{"compound": "RbKAuSb", "space_group": "Amm2", "system": "Ni substituting for Au, 1 in 8", "method": "DD-RSH-CAM", "total spin magnetic moment of the cell [Bohr magnetons]": 1, "largest atomic spin magnetic moment [Bohr magnetons]": 1.029}
{"compound": "TiYSi2O7", "space_group": "C2", "system": "neutral interstitial Ti (Ti_i), 33 atoms per supercell", "method": "r²SCAN0", "total spin magnetic moment of the cell [Bohr magnetons]": 5}
{"compound": "SnGeSi2O8", "space_group": "P2", "system": "vanadium-on-Sn substitution, 1 out of 4", "method": "PBEsol", "total spin magnetic moment of the cell [Bohr magnetons]": 1, "largest atomic spin magnetic moment [Bohr magnetons]": 0.831}
{"compound": "nickel orthosilicate spinel", "system": "Au-on-Ni substitution (Au_Ni), 1 out of 16", "method": "r²SCAN+rVV10", "total spin magnetic moment of the cell [Bohr magnetons]": 31, "largest atomic spin magnetic moment [Bohr magnetons]": 1.685}